Computed values

Within r²SCAN+rVV10 with HSE06 band edges, a β-Ag₂MoO₄ (111)/rhombohedral YOF (0001) junction is found to have a ΔE_v (film relative to the substrate) of 0.84 eV and a ΔE_c (film relative to the substrate) of -2.32 eV.

Within HSE, F-43m InAs(100) on I-42d MgGeAs2(001) (remark: not checked against measurements) is found to have a ΔE_v (film relative to the substrate) of 0.16 eV and a ΔE_c (film relative to the substrate) of -1.07 eV.

Within HSE, a chalcopyrite AgGaTe₂ (110)/cubic CdSe (110) junction (remark: not checked against measurements) is found to have a ΔE_v (film relative to the substrate) of 0.95 eV and a ΔE_c (film relative to the substrate) of 0.63 eV.

Within HSE, a tetragonal AgGaS₂ (101)/tetragonal CuAlSe₂ (101) junction (remark: not checked against measurements) is found to have a ΔE_v (film relative to the substrate) of -0.66 eV and a ΔE_c (film relative to the substrate) of -0.69 eV.

Within r²SCAN+rVV10 with HSE06 band edges, a zinc-blende ZnTe (110)/γ-Sr₂GeSe₄ (100) junction is found to have a ΔE_v (film relative to the substrate) of 0.85 eV and a ΔE_c (film relative to the substrate) of 0.25 eV.

Within r²SCAN+rVV10 with HSE06 band edges, Fm-3m MnS(100) on Pnma Sr3GeO(010) is found to have a ΔE_v (film relative to the substrate) of -1.89 eV and a ΔE_c (film relative to the substrate) of 0.28 eV.

a hexagonal SrAgP (10-10)/cubic SiGe (110) junction was studied in r²SCAN+rVV10 with HSE06 band edges, where its ΔE_v (film relative to the substrate) equals 0.13 eV and its ΔE_c (film relative to the substrate) equals 0.07 eV.

a rhombohedral La₄Ti₃O₁₂ (01-12)/chalcopyrite CaGeN₂ (101) junction was studied in r²SCAN+rVV10 with HSE06 band edges, where its ΔE_v (film relative to the substrate) equals -1.48 eV and its ΔE_c (film relative to the substrate) equals -0.99 eV.

P-4m2 InGaAs2(112) [zincblende (110)] on F-43m BeTe(110) was studied in r²SCAN+rVV10 with dielectric-dependent hybrid r²SCAN band edges (remark: not checked against measurements), where its ΔE_v (film relative to the substrate) equals 0.49 eV and its ΔE_c (film relative to the substrate) equals -1.64 eV.

Within r²SCAN+rVV10 with HSE06 band edges, a fluorite CaF₂ (110)/orthorhombic InGaN₂ (100) [wurtzite (11-20)] junction is found to have a ΔE_v (film relative to the substrate) of -4.56 eV and a ΔE_c (film relative to the substrate) of 3.34 eV.

a tetragonal CdSnP₂ (110)/tetragonal AlInP₂ (112) [zincblende (110)] junction, lattice match 3 was studied in HSE (remark: not checked against measurements), where its ΔE_v (film relative to the substrate) equals 0.29 eV and its ΔE_c (film relative to the substrate) equals -0.69 eV.

a fluorite CaF₂ (110)/rhombohedral ZnPtF₆ (01-12) junction was studied in r²SCAN+rVV10 with HSE06 band edges, where its ΔE_v (film relative to the substrate) equals 1.31 eV and its ΔE_c (film relative to the substrate) equals 6.53 eV.